Simulation summary

According to TASK, a Si dangling bond (backed by three Si, a centre of the Pb family) with added O near the interface of SiO2 on (001) silicon (model 3) (0.9 Å into the Si from interface 1) (remark: one site in one model; one charge is only metastable; a lower structure may be missing; the passivant also bonds to other atoms; includes a wider rearrangement of the stack; its rebonding leaves an atom further out short of a bond; the same calculation in HSE06 missed its lab check) has a thermodynamic transition level ε(+1/0) relative to the Si valence band maximum of -0.08 eV.